First-principles data

With DFT-r2SCAN, we obtain for ScGeO (space group P4/nmm) a bulk modulus of 93 GPa.
With r2SCAN+rVV10, we obtain for Ac3Mg2Zn9 (space group Immm) a bulk modulus of 60 GPa.
With r2SCAN+rVV10, we obtain for Ac3Zn2Si4 (space group C2/m) a bulk modulus of 81 GPa.
With DFT-r2SCAN, we obtain for AgCuHgGeS4 (space group I-4, No. 82) a bulk modulus of 69 GPa.